According to DFT-HSE06, a neutral silicon-on-platinum antisite (site 1 of 2) in ScHfPt4Si2 (No. 38) (calculated in a cell of 32 atoms) has a N(E) within ~0.4 eV of EF of 0.256 states/eV per atom.
At the PET-MAD-S 1.6 (machine-learned potential) level, HfZr4C4 (I4/m) shows an E_form of -1.0 eV/atom.
According to DFT-HSE06, a thin (11-20)-oriented layer of MgCuAs (roughly 8 angstroms thick, using the ordered phase's crystallographic axes, outermost magnesium atoms replaced by zinc) has an ionization potential of 4.8 eV.
According to rVV10, a free-standing 2D crystal of CoSeBr (No. 12) (N = 3 layers) has a calculated lowest direct bandgap of 0.553 eV.